First-principles data

With r2SCAN+SOC, we obtain for the neutral Y vacancy in La3YIn4 (#123) (32-atom cell) a density of states N(E) averaged over approximately E_F ± 0.4 eV of 0.734 states/eV per atom.
With rev-vdW-DF2, we obtain for ordered PtSe1.5S0.5 (#164) a density of states N(E) averaged over approximately E_F ± 0.4 eV of 0.258 states/eV per atom and a mixing enthalpy with respect to P-3m1 PtS2 and P-3m1 PtSe2 of 5.941 meV atom⁻¹.
Calculations on a neutral Al vacancy in TiCu3Al2 (P63/mmc) (48-atom cell) with HISS yield a density of states N(E) averaged over approximately E_F ± 0.4 eV of 0.362 states/eV per atom.
Calculations on Sr2Cu3InSn4 (#115) with HISS yield a density of states N(E) averaged over approximately E_F ± 0.4 eV of 0.259 states/eV per atom.
With PBEsol, we obtain for a substitutional Mg impurity at the Si site in Heusler Co2FeSi (1 in 8) (remark: doubtful: two programs disagree under PBEsol) a density of states N(E) averaged over approximately E_F ± 0.4 eV of 0.974 states/eV per atom.
Calculations on a substitutional Bi impurity at the Se site (next to 3 Zr) in Zr2TiSe3Te3 (#8) (1 in 9) with MS0 yield a density of states N(E) averaged over approximately E_F ± 0.4 eV of 0.297 states/eV per atom.
With r2SCAN+SOC, we obtain for a neutral Ta-on-Ti antisite in Ta3WTi2C6 (P-1) (24-atom cell) a density of states N(E) averaged over approximately E_F ± 0.4 eV of 0.292 states/eV per atom.
With PBEsol, we obtain for HfVW2O10 (#8) a density of states N(E) averaged over approximately E_F ± 0.4 eV of 0.214 states/eV per atom, a degree of spin polarisation around E_F of 28.94 % and a maximum atom-resolved spin moment of 0.406 Bohr magnetons.